First-principles data

At the r²SCAN level, Sn segregated at the Σ9 (221)[1-10] symmetric tilt grain boundary in fcc Rh (substituted for Rh where the boundary is most open, one solute atom per 0.87 nm² of grain boundary) (remark: this method missed its lab check) shows a segregation energy from a substitutional site in bulk Rh (negative if bound) of -0.22 eV.
At the r²SCAN level, Al at the coincidence interface of Rh(111) with O-terminated α-quartz SiO2(0001) (substituting for Rh 1.4 Å from the interface plane, towards the SiO2, one solute atom per 0.81 nm², matched at 13:4 surface cells, rotated by 13.9°, SiO2 strained by -1.5% and -1.5%) (remark: not checked against measurements; an idealized interface, with no sites tried inside the SiO2; may depend strongly on the coverage) shows a segregation energy from a substitutional site in bulk Rh (negative if bound) of -2.52 eV.